DFT results

Task: estimate the r²SCAN result for HfPd2Sc (P4/mmm).
Answer: width of the photon-energy range with hyperbolic dispersion 0.00 eV and absorptive part ε_2 of the interband dielectric function averaged from 800 to 2500 nm 18

Q: What does r²SCAN give for PSTi2 (R3m)?
A: The width of the photon-energy range with hyperbolic dispersion is 0.00 eV and the absorptive part ε_2 of the interband dielectric function averaged from 800 to 2500 nm is 32.

Q: What does r²SCAN give for La4Mg3Pd (P4/mmm)?
A: The width of the photon-energy range with hyperbolic dispersion is 0.00 eV and the absorptive part ε_2 of the interband dielectric function averaged from 800 to 2500 nm is 35.

Q: What does r²SCAN give for Mg3YZn8 (R3m)?
A: The width of the photon-energy range with hyperbolic dispersion is 0.00 eV and the absorptive part ε_2 of the interband dielectric function averaged from 800 to 2500 nm is 73.

Q: What does r²SCAN give for BSbTa2 (P63/mmc)?
A: The width of the photon-energy range with hyperbolic dispersion is 0.00 eV and the absorptive part ε_2 of the interband dielectric function averaged from 800 to 2500 nm is 36.

Q: What does r²SCAN give for Zr4RhPd (Cmmm)?
A: The width of the photon-energy range with hyperbolic dispersion is 0.00 eV and the absorptive part ε_2 of the interband dielectric function averaged from 800 to 2500 nm is 39.

Q: What does r²SCAN give for Ba6Mg5Zn (Cmmm)?
A: The width of the photon-energy range with hyperbolic dispersion is 0.00 eV and the absorptive part ε_2 of the interband dielectric function averaged from 800 to 2500 nm is 22.

Q: What does r²SCAN give for Sc2ZrN2 (Immm)?
A: The width of the photon-energy range with hyperbolic dispersion is 0.33 eV and the absorptive part ε_2 of the interband dielectric function averaged from 800 to 2500 nm is 15.

Task: estimate the r²SCAN result for Y5RhPd2 (Pbam).
Answer: width of the photon-energy range with hyperbolic dispersion 0.00 eV and absorptive part ε_2 of the interband dielectric function averaged from 800 to 2500 nm 38

Q: What does r²SCAN give for PtRh2Sr6 (P-31m)?
A: The width of the photon-energy range with hyperbolic dispersion is 0.00 eV and the absorptive part ε_2 of the interband dielectric function averaged from 800 to 2500 nm is 22.

Q: What does r²SCAN give for Fe5Si (Cmmm)?
A: The width of the photon-energy range with hyperbolic dispersion is 0.00 eV and the absorptive part ε_2 of the interband dielectric function averaged from 800 to 2500 nm is 36.